Q: What does r²SCAN shifted to the HSE06 gap give for Sr2(SO3)(SO4) (space group Cm)?
A: The photon energy at which the direct absorption coefficient reaches 1 μm⁻¹ is 6.69 eV, the theoretical energy difference ΔE (absorption onset minus band gap) is 0.04 eV, the photon energy at which the direct absorption coefficient reaches 10 μm⁻¹ is 6.82 eV, the α at 589 nm (direct transitions only) is 0.00 per μm and the limiting efficiency of a 0.5-micrometre-thick solar cell based on the direct absorption spectrum is 0.0 %.

Q: What does r2SCAN give for BaPbOsO₆ (space group P312)?
A: The energy offset between the first and second valence bands is 0.94 eV.

Q: What does r2SCAN give for AgPt₂S₃ (space group P3̄m1)?
A: The average net Bader charge per Ag atom is 0.45 e, the average net Bader charge per Pt atom is 0.30 e and the average net Bader charge per S atom is -0.35 e.

Q: What does r²SCAN+rVV10 give for MnScInTe₃ (space group Cmcm)?
A: The slope of Eg versus pressure is -105 meV/GPa, the theoretical V(dE_g/dV) is 2.98 eV, the theoretical direct-gap volume deformation potential aV is 2.46 eV, the fractional change in magnetic moment per fractional change in volume is 0.10 and the B is 28.4 GPa.